{"formula": "magnesium- and zirconium-codoped wurtzite GaN, with 16.7% and 16.7% of cation sites occupied, respectively", "case": "(0001) film, equibiaxial strain 0%, one SQS realization, cell contents Ga₃₂Mg₈Zr₈N₄₈", "xc": "r2SCAN+rVV10", "CN_eff(Ga)": 3.9, "average bond distance of Ga to its bonded neighbors [angstrom]": 1.956, "CN_eff(Mg)": 4.0, "average bond distance of Mg to its bonded neighbors [angstrom]": 2.064, "CN_eff(Zr)": 3.9, "average bond distance of Zr to its bonded neighbors [angstrom]": 2.064}
{"formula": "aqueous cleavage of the Ge-Si bond of Ge(OSiH3)3-SiH3 (a cluster model of SiGe under its native oxide) by HF", "case": "reactants plus 3 explicit H2O, etchant conc. 1 M, direct non-adduct route", "xc": "ωB97M-V/C-PCM//B3LYP-D4", "remark": "this method missed its lab check", "relative Gibbs energy of the pre-reactive complex (25 °C, separated reactants as zero) [kJ/mol]": 32.3, "Gibbs energy of activation Δ‡G with respect to the separate reactants (Ge-F forms as Ge-Si breaks, transfer of 4 H, T = 25 °C) [kJ/mol]": 200.2, "Gibbs free energy change from the separated reactants to the product complex at 25 °C [kJ/mol]": 5.8}
{"formula": "Sr-substituted Zn₀.₆₇Mg₀.₃₃O in the zinc blende structure, with a Sr cation site fraction of 8.33%", "case": "stress-free, Zn₂₈Mg₁₆Sr₄O₄₈ SQS supercell, one configuration", "xc": "DFT (PBEsol)", "remark": "the same calculation in HSE06 missed its lab check", "calculated band-gap energy (counting any defect levels) [eV]": 1.5}
{"formula": "Al₃Ti", "sg": "I4/mmm, No. 139", "case": "F substituting for Ti in an off-center position, D0_22 structure", "xc": "PBEsol + defect scattering theory", "remark": "not checked against measurements", "Δρ0,avg/c in the dilute limit [μΩ cm per at.%]": 42.9}